Q: What does r²SCAN give for an O atom (bonded to 2 In and 1 Zn at 1.91 to 2.09 Å) in a-In–Ga–Zn–O with cation ratio In:Ga:Zn = 2:1:1 (defect-free, melt-quenched sample 7) (remark: such values missed their lab check; a learned potential made the glass)?
A: The nuclear quadrupole coupling constant C_Q of ¹⁷O is 4.38 MHz and the quadrupolar asymmetry parameter ηQ is 0.40.

Q: What does harmonic transition-state theory on rev-vdW-DF2 give for the dissociation of adsorbed CH3C(C)CHC(C)CH3 into adsorbed CH3C(C)CHC(C)CH2 and H on Ru(0001) (remark: this method missed its lab check on barriers)?
A: The log10 of the rate constant of the forward reaction in s⁻¹ at 200 °C is 3.5, the log10 of the rate constant of the forward reaction in s⁻¹ at 300 °C is 5.1, the log10 of the rate constant of the forward reaction in s⁻¹ at 400 °C is 6.3 and the log10 of the reverse reaction rate per site in s⁻¹ at unit coverages and 300 °C is 5.2.

Q: What does r²SCAN+rVV10 on r²SCAN geometries give for an Bi atom inserted into amorphous Al2O3 (q = +1, cell-to-cell mean) (remark: not checked against measurements; a learned potential made the glass; a lower path may be missing)?
A: The diffusion barrier for 10 Å of travel starting at the global-minimum site is 4.53 eV.

Q: What does harmonic transition-state theory on RPBE//rev-vdW-DF2 give for SiF2N(CH3)2* → SiFN(CH3)2* + F* on the Si-terminated NiSi2(111) surface?
A: The log10 of the rate constant of the forward reaction in s⁻¹ at 200 °C is 4.6, the log10 of the rate constant of the forward reaction in s⁻¹ at 300 °C is 6.1, the log10 of the rate constant of the forward reaction in s⁻¹ at 400 °C is 7.1 and the log10 of the reverse reaction rate per site in s⁻¹ at unit coverages and 300 °C is 5.0.

Task: estimate the r²SCAN result for F trapped at a vacancy of Pd in Pd2Si (space group P-62m) (the lowest of the inequivalent Pd sites, F next to 1 Si) (remark: rough, from a coarse k-mesh).
Answer: relaxation volume 6.4 Å³

Task: estimate the optB88-vdW//rev-vdW-DF2 result for the reaction Rh(CH2CHCH2)3(g) + 3/2 Al(CH3)2Cl(g) → RhAl(s) + 1/2 AlCl3(g) + 3 CH3CHCH2(g) + 3/2 C2H2(g) + 3/2 H2(g) (remark: this method missed its lab check, putting depositions too far uphill).
Answer: ΔEel for the reaction 1.00 eV, ΔG_rxn (200 °C, each gas at 1 bar) -1.99 eV, ΔG_rxn (300 °C, each gas at 1 bar) -2.54 eV and ΔG_rxn (400 °C, each gas at 1 bar) -3.08 eV

Task: estimate the r²SCAN+rVV10 result for Cu2 cluster adsorbed on monolayer WSe2 (lowest-energy geometry found, no chemical reaction with the support) (remark: this method missed its lab check).
Answer: energy gain per atom on clustering of isolated adatoms (positive if clustering is favorable) 0.53 eV, dissociation energy for loss of one atom as an isolated adatom 1.06 eV, formation energy per atom with respect to bulk metal 2.29 eV and Eb/n relative to isolated gas-phase atoms (positive = bound) 1.85 eV

Q: What does r²SCAN give for a Zn atom (bonded to 4 O at 1.91 to 2.06 Å) in a-In–Ga–Zn–O with cation ratio In:Ga:Zn = 1:1:2 (defect-free, melt-quenched sample 4) (remark: such values missed their lab check; a learned potential made the glass)?
A: The ⁶⁷Zn quadrupole coupling constant (C_Q) is 14.8 MHz and the quadrupolar asymmetry parameter ηQ is 0.74.